ωB97M(2)//PBE0-D3(BJ) run on gas-phase reaction TiCl4(AsH3) → TiCl4 + AsH3 (remark: not checked against measurements) finished: BDE_298 = 7.1 kJ/mol
r2SCAN+rVV10 run on amorphous SiO2 bearing 4.1 OH groups per square nanometer, N atom (in a molecule with no bond to the surface; bonded to C and N; accepting an H bond from O) of intact adsorbed 1,2,4-triazole, at a coverage of 0.69/nm² (remark: one small patch, and a learned potential made the glass; the surface is metastable, as it has a lower form) finished: bond length d(N-C) = 1.32 angstrom, r(N-N) = 1.35 angstrom, r(H···A) as hydrogen-bond acceptor from O–H = 1.89 angstrom, vertical offset Δz from the highest non-H atom of the pre-adsorption surface = -0.4 angstrom
transition-state theory on rev-vdW-DF2//r2SCAN+rVV10 run on pristine W(110), reaction [C4H12NSi]* + Mo(NtBu)2(NMe2)2 → NMe2* + [C4H12NSi]Mo(NtBu)2(NMe2)* (Mo(NtBu)2(NMe2)2 = bis(tert-butylimido)bis(dimethylamido)molybdenum) at a full inhibitor layer of bis(dimethylamino)dimethylsilane (bound by SiMe2(NMe2)2 → SiC4H12N* + C2H6N*; 1.3 per nm²), lateral cell area 1.48 nm², under 10 Pa of gas (remark: not checked against measurements; a higher saddle may lie on the way; with estimated vibrations) finished: log10(r_net / s⁻¹) per site at 150 °C, competing reactions neglected = -40.1, log10(r_net / s⁻¹) per site at 250 °C, competing reactions neglected = -33.7, log10(r_net / s⁻¹) per site at 350 °C, competing reactions neglected = -29.4
PBEsol ΔSCF on r2SCAN+rVV10 geometries run on pristine (0001) facet of α-phase Al2O3, Al atom (in C4H10AlO; bonded to O and C, and to 3 O of the surface) of reacted AlMe2(OiPr) (split into C4H10AlO (on Al and O) and CH3 (on Al)), at a coverage of 0.73/nm² (remark: not checked against measurements; other products may be lower) finished: shift in aluminum 2p3/2 binding energy from that of aluminum bonded to O and 2 C in dimethylaluminium isopropoxide vapour = 0.38 eV
RPBE ΔSCF on r2SCAN+rVV10 geometries run on bare C54-TiSi2(001), N atom (in C2H6N; bonded to 2 C, and to Ti of the surface) of reacted Ta(NMe2)5 (split into C8H24N4Ta (on Si and Ti) and C2H6N (on Ti)), coverage 0.64 per nm² (remark: its lab check passed, but had no case like this; the thin slab distorts; the surface is metastable, as it has a lower form; other products may be lower) finished: N 1s binding energy (referenced to the Fermi level, calibrated to one measured line) = 397.65 eV
HSE06 hybrid DFT run on monoclinic Ga2O3, Co incorporated on the Ga sublattice, charge -1, spin 3/2, on the Ga site with 6 O at a mean 2.00 Å, about Cs symmetry, nucleus: O with 2 Ga at 1.80 to 1.89 Å and 1 Co at 2.05 Å, 2.05 Å from the atom with the most spin, mean of 2 alike (remark: the sign means little, as η is near 1) finished: ¹⁷O CQ = -4.41 MHz, η = 0.92
r2SCAN on r2SCAN+rVV10 geometries run on bare Cu(111) surface, C atom (bonded to 2 H, O and C) of intact adsorbed EtOH, at a coverage of 1.14/nm² finished: ground-state Bader charge of C = 0.47 e
r2SCAN meta-GGA run on one H atom captured in an O vacancy in a-InGaZnO_x (In:Ga:Zn = 5:1:6), H attached to both Ga (1.65 Å) and In (1.89 Å), 2.75 Å from the closest O, charge state q = +1 (remark: a learned potential made the glass; this method's wavenumbers just missed their lab check) finished: largest harmonic wavenumber of the hydrogen vibrations = 1667 1/cm, Bader charge on H = -0.43 e
LAK on r2SCAN geometries run on a-InGaZnO4 at a low density of 5.24 g/cm³, H atom (of a hydroxyl; nearest O at 0.967 and 2.37 Å; its O has Zn at 1.98 Å (which has 4 O), In at 2.15 Å (5 O), In at 2.31 Å (4 O)) at interstitial H (charge -1; as a hydroxyl; nearest metals Zn at 2.5 Å, In at 2.7 Å, In at 2.7 Å, Zn at 3.1 Å and In at 3.3 Å) (remark: such values missed their lab check, which had only other elements; a learned potential made the glass; it may ionize in a larger cell; metals trap two of the electrons, and in HSE06 such forms are almost never as stable as charge +1; includes a lasting rearrangement of the glass) finished: C_Q(²H) = 0.297 MHz, quadrupole asymmetry parameter η = 0.00
r2SCAN-D4//ωB97X-D3(BJ) run on gas-phase dissociative ionization e⁻ + PMe2(SMe) → PMe(SMe)⁺ + CH3 + 2 e⁻ (remark: not checked against measurements) finished: thermodynamic threshold (T = 0 K) = 9.76 eV
PBEsol on r2SCAN+rVV10 geometries run on anatase cell of 16 TiO2 units with 1 Y and 1 Ta occupying Ti positions, stress-free P1 structure, lowest-energy arrangement identified, parent anatase axes, a ≤ b (remark: not checked against measurements) finished: a-axis Born effective charge averaged over the Ta atoms = 7.34 e, site-averaged b-axis Born effective charge of tantalum = 7.01 e, Born effective charge along c averaged over all Ta ions = 6.95 e, a-axis Born effective charge averaged over the O atoms = -3.12 e, site-averaged b-axis Born effective charge of oxygen = -3.14 e, Born effective charge along c averaged over all O ions = -2.75 e
RPBE on r2SCAN geometries run on NiAl in Pm-3m, cubic, Zr incorporated on the Ni sublattice (remark: not checked against measurements) finished: solution energy of Zr relative to bulk Zr and bulk Ni = 2.64 eV
ωB97M-V/SMD//B3LYP-D4 run on the aqueous cleavage of the Si-O bond of Si(OH)3-OSiH3 (a cluster model of SiO2) by F⁻, 2 further explicit waters, etchant at 1 mol/L, associative path (remark: this method missed its lab check; the change with temperature is unreliable) finished: overall free-energy barrier ΔG‡ (80 °C, largest climb from the reactants or any earlier minimum) = 51.6 kJ/mol, log10 of the reaction rate per bond in 1/s from the Eyring equation at 80 °C with 1 M etchant = 5.2
LAK on r2SCAN geometries run on amorphous InGaZnO_x (In/Ga/Zn molar ratio 1/4/1), O atom (bonded to 4 Ga; 3.18 Å from the defect) at an O vacancy holding one H (charge +1; as H on metal; the missing O was bonded to 3 Ga; nearest metals Ga at 1.8 Å, Ga at 2.0 Å, Ga at 2.2 Å, Ga at 3.1 Å and Zn at 3.1 Å) (remark: such values missed their lab check; a learned potential made the glass) finished: ¹⁷O quadrupole coupling constant (C_Q) = -2.97 MHz
ωB97M-V//ωB97X-D3(BJ) run on H⁻ formation from gaseous AsH2(NCO) by electron-induced ion-pair dissociation, leaving AsH(NCO)⁺ (remark: not checked against measurements) finished: thermodynamic threshold (T = 0 K) = 10.65 eV
RPBE//rev-vdW-DF2 run on loss of one H atom from adsorbed CH2C(CH)OH to the Ru(10-15) surface, leaving CH2C(CH)O* and H* (remark: not checked against measurements) finished: ΔE_rxn (species adsorbed separately) = -0.84 eV